Calculated properties

compound & symmetry & system & method & result \\
\hline
B₃Cd₄O₁₀Sb & Cm & -2% biaxial strain in the (010) plane & PBE & longest O–neighbour distance in the first coordination sphere 1.999 Å; relative change in the (010) interplanar spacing 1.590 % \\
FeNiO2 & C2/m & -1% biaxial strain in the (100) plane & PBE & longest O–neighbour distance in the first coordination sphere 2.153 Å; relative change in the (100) interplanar spacing 1.249 % \\